According to r²SCAN+D4 with independent particles and HSE06's gap, TiSbI<sub>3</sub>Cl<sub>4</sub> [No. 186] (gap: HSE06, wavelength: 589, thickness: 500) has an IPA optical dielectric constant of 4.73.

At the HSE06 hybrid DFT level, calcium arsenide (CaAs) [No. 189] shows a computed energy band gap of 0.40 eV.